Crystal & Theory & Remark & Result \\
\hline
ZnTe/MgS heterojunction, coherently strained to (110)-oriented Zn0.575Cd0.425Se & HSE06+SOC & - & electron barrier from the first layer into the second -0.326 eV; hole barrier from the first layer into the second 2.56 eV; theoretical first layer's gap 1.81 eV; theoretical second layer's gap 4.05 eV \\
film of a-Al2O3 on 4H-SiC & r2SCAN with hybrid band edges & a learned potential made the glass & hole barrier 3.41 eV \\